Computed values

compound; space group; system; functional; remark; result
CF₃C(O)₂CC(CF₃)O* → CC(CF₃)O* + CF₃C(O)O* on Rh(211); -; -; harmonic transition-state theory on RPBE//rev-vdW-DF2; -; "log10 of the forward rate constant in s⁻¹ at 200 °C 11.0; log10 of the forward rate constant in s⁻¹ at 300 °C 11.4; log10 of the forward rate constant in s⁻¹ at 400 °C 11.8; log10 k_b (s⁻¹ per site, unit coverages) at 300 °C -13.3"
indium gallium zinc oxide (InGaZnO₄); No. 10; Zn vacancy complexed with Si on the Ga site (VZn–SiGa), Ga and Zn ordered in rows, charge 0, spin 1/2, about C1 symmetry, nucleus: Ga with 5 O at 1.87 to 2.18 Å, 1.89 Å from the atom with the most spin; PBEsol on HSE06 geometries; this charge is never the stable one; "⁶⁹Ga quadrupolar coupling constant C_Q -8.84 MHz; Voronoi atomic spin population ρ -0.006 electrons"
EBCHDRu–purge–O₃–purge sequence for thermal ALD of Ru on a Ru(0001) substrate; -; doses: 10 Pa for 2 s then 100 Pa for 10 s, with 5 s purges, PhEt: ethylbenzene, chd: 1,3-cyclohexadiene; a mean-field microkinetic model on optB88-vdW//rev-vdW-DF2 (worse than guessing on published processes); "this model missed its lab check; the model has no sink for the precursor's carbon, so any that stays limits growth; self-limited growth, with solid RuO2 favoured"; net Ru deposition per ALD cycle at 300 °C 2.5 atoms/nm²
amorphous MoO₃ with 4.1 OH/nm² (model of the native oxide on Mo); -; reaction Ru(chd)(CO)3 → Ru(chd)(CO)2* + CO (Ru(chd)(CO)3 = tricarbonyl(1,3-cyclohexadiene)ruthenium), 1.46 nm² cell; r²SCAN+rVV10; "this method missed its lab check on barriers; an electron probably moves on adsorption; from a constrained structure, not a true saddle; one patch of a glass that a learned potential made"; activation barrier relative to the adsorbed state 1.06 eV
Ir₃Si₅; No. 14; -; rev-vdW-DF2; -; "ω_max (no LO–TO splitting) 490 1/cm; zero-point energy 0.048 eV atom⁻¹; lattice vibrational entropy at T = 298 K per mol of formula units 195.7 J/(mol K)"
α-cristobalite SiO₂(101) surface with 4.9 single silanol groups per nm²; -; "surface O atom (bonded to Si, and to Zr of the adsorbate; 0.3 Å below the adsorbate-free surface's top heavy atom) beside the adsorbed product of the step O-Zr(C5H5)(NMe2)2* → O-ZrH(C5H5)(NMe2)* + MeN=CH2 (earlier: ZrCp(NMe2)3 binds at O-H and loses NMe2 as HNMe2), coverage 0.61 per nm²"; r²SCAN ΔSCF on r²SCAN+rVV10 geometries; "its lab check passed, but had no case like this; the product may have lower forms"; "BE(O 1s) relative to E_vac of the surface prior to adsorption (single-line experimental calibration) 536.73 eV; O 1s CLS relative to the substrate component -1.24 eV; O 1s initial-state shift vs. the substrate line -0.44 eV; relaxation contribution to the O 1s chemical shift with respect to the substrate peak -0.80 eV"
tantalum(III) nitride (TaN); No. 187; isolated [101̄0] wire in vacuum, 1.23 nm in diameter,, 56 atoms per repeat, as Ta28N28; RPBE on rescaled r²SCAN geometries; this method missed its lab check on elements' work functions; electron work function 3.91 eV
Hf₀.₅Zr₀.₅O₂:Al (12.5 cat%) in the monoclinic P21/c phase with compensating V_O on 3.12% of sites; -; stress-free, one quasi-random Hf14Zr14Al4O62 cell; HSE06 on r²SCAN+rVV10 geometries; "not checked against measurements; the polar phase is strongly distorted; a more distorted form of the stress-free polar phase is lower"; energy relative to the polar orthorhombic Pca2_1 phase -71.1 meV per formula unit
hydrogen interstitial defect in amorphous In-Ga-Zn oxide of metal composition In:Ga:Zn = 5:1:6; -; mean over sites; DD-PBE0; "a learned potential made the glass; not checked against measurements; some of its traps are shallow in r2SCAN, and may ionise in a larger cell"; energy difference at charge -1 (hydroxyl next to two trapped electrons minus hydride) -0.48 eV
ordinary oxygen site in the vicinity of the interface of amorphous Al₂O₃ on amorphous InGa₃Zn₂O₈; -; 1.9 Å into the amorphous Al2O3 from interface 2, total charge +1, reaction: O-H → H on another O, sought towards the channel's middle; HSE; "one path at one site in one model; not checked against measurements"; "activation energy of the forward reaction 0.54 eV; back-reaction barrier, E_b,rev 0.24 eV; reaction energy, ΔE 0.30 eV"
rutile TiO2 with 3 Si for Ti in 8 formula units; -; one quasi-random cell, stress-free, space group P-1; r²SCAN+rVV10; "not checked against measurements; functionals give different space groups"; "effective coordination number of Si 5.3; max. Si displacement from ideal site 0.29 Å; max. O displacement from ideal site 0.23 Å"
rocksalt MgO with 4 Mg replaced by Be in a supercell of 16 formula units; -; one quasi-random cell, (111) film clamped to the lattice of TiN, space group P1, pseudocubic axes a ≤ b ≤ c; PBEsol on r²SCAN+rVV10 geometries; "not checked against measurements; for one orientation of the dopants"; "average a-axis dynamical effective charge of beryllium 1.83 e; average Be Born charge Z* parallel to b 1.85 e; mean cc component of the Born effective charge tensor of Be 1.79 e; average a-axis dynamical effective charge of magnesium 1.98 e; average Mg Born charge Z* parallel to b 1.99 e; mean cc component of the Born effective charge tensor of Mg 1.99 e"